Calculated properties

TaWS$_4$ (P$\bar{6}$m2, No. 187), Ta-site In, 1 in 4 / PET-OMat-S (machine-learned potential) (remark: doubtful: it includes the strain energy of another functional's geometry) / substitution energy E$_{sub}$: 4.0 eV
Cd$_5$HgS$_6$ (P3m1, No. 156), neutral missing Cd atom (site 4 of 5), 36-atom cell / r²SCAN+rVV10 (remark: doubtful: the moment doesn't fit the electron count, so bands are partly filled on this k-mesh) / total spin moment m$_s$ of the cell: 0.625 μ_B / highest spin moment of any atom: 0.093 μ_B
Co2ZrSi2 (I4/mmm), Al substituting for Si, 1 in 10 / PBEsol / substitution energy E$_{sub}$: 1.4 eV
CoPd (R-3m), (11-20) surface, 8.0 Å film / PBEsol / density of states within about 0.2 eV of the Fermi energy: 1.260 states/eV per atom / electron spin polarization in an energy window around E$_F$: -77.19 % / highest spin moment of any atom: 2.105 μ_B
CoAl (C2/m, No. 12), (001) face, 7.8 Å film / r2SCAN / net magnetic moment μ: 0.6 μB per atom
Ga$_2$AlAsSb$_2$ (Imm2, No. 44), (100) face, 6.4 Å film / WC (remark: doubtful: it includes the strain energy of another functional's geometry) / surface energy σ: 0.7 J/m^2
RbAsO$_3$ (Pm$\bar{3}$m, No. 221) / PBEsol / calculated electronic band gap: 0.0 eV
MnS2 (Pa-3), (001) surface, 10.9 Å film / PBEsol / mean nearest-neighbor separation: 2.225 Å / extent of the slab's atomic coordinates along the surface normal: 9.741 Å / smallest interatomic separation: 2.215 Å
Zr$_2$NbN$_3$ (P$\bar{3}$m1, No. 164) / PBEsol / unit-cell parameter a: 3.182 Å / lattice parameter c: 7.747 Å / crystal density: 7.759 g/cm³ / mean nearest-neighbor separation: 2.236 Å / smallest interatomic separation: 2.216 Å
CsRbCu$_2$Hf$_2$N$_4$ (I$\bar{4}$2m, No. 121) / PET-OMAD-S (machine-learned potential) / maximum phonon frequency at Γ (simulation cell): 672.5 1/cm / energy relative to the composition-weighted average of RbCuHfN$_2$ and CsCuHfN$_2$ in their P$\bar{4}$m2 forms: 2.692 meV atom⁻¹
marcasite-type RuAs$_2$ (Pnnm, No. 58), (010) face, 9.3 Å film / r2SCAN (remark: doubtful: the k-mesh, or the interpolation on it, may be too coarse) / WF: 5.0 eV
Ga$_2$AlAs$_2$Sb (P3m1, No. 156), (11$\bar{2}$0) face, 8.2 Å film / r2SCAN / calculated minimum direct band gap: 1.540 eV
WMoGeSi3 (Amm2), (010) surface, 9.1 Å film / AM05 / density of states within about 0.2 eV of the Fermi energy: 0.511 states/eV per atom
InAlTe$_3$ (Cm, No. 8), free-standing 2D crystal, 1 layer / PET-OMat-S (machine-learned potential) (remark: doubtful: it includes the strain energy of another functional's geometry) / enthalpy of formation: -0.3 eV per atom
YLuAsBi (R3m, No. 160), (11$\bar{2}$0) face, 4.2 Å film / PBEsol / electron affinity χ: 3.7 eV
Cs$_2$GeCS (P$\bar{6}$m2, No. 187) / PBEsol / lowest zone-center optical phonon frequency (negative if imaginary): -27.63 1/cm
Li$_3$Al$_2$ (R$\bar{3}$m, No. 166), (0001) face, 14.1 Å film / PBE / WF: 4.2 eV
Te, (10$\bar{1}$1)-oriented slab, about 10 Å thick / PBE / WF: 4.3 eV
YScN$_2$ (P4/mmm, No. 123), neutral N self-interstitial, 32-atom cell, from the pure elements / PBEsol (remark: doubtful: the cell isn't fully relaxed) / ΔE$_f$: 1.7 eV
MgAgAs-type YAuPb, (110) face, 7.1 Å film / PBEsol / WF: 4.1 eV
Hf$_2$SnSiO$_8$ (I$\bar{4}$m2, No. 119) / r2SCAN (remark: doubtful) / harmonic average of the effective mass of holes over crystal directions: 3.717 m₀
VSSe (P3m1, No. 156), Se-site Br (site 3 of 4), 25% Br / r2SCAN / density of states within about 0.4 eV of the Fermi energy: 0.240 states/eV per atom / electron spin polarization in an energy window around E$_F$: -28.63 % / total spin moment m$_s$ of the cell: 2.842 μ_B / highest spin moment of any atom: 1.044 μ_B
Zr$_2$CN (R$\bar{3}$m, No. 166), (11$\bar{2}$0) face, 9.8 Å film / LDA (remark: doubtful: it includes the strain energy of another functional's geometry) / surface energy σ: 3.4 J/m^2
Ti$_2$Ag (I4/mmm, No. 139), (001) face, 17.9 Å film / LDA / calculated electronic band gap: 0.0 eV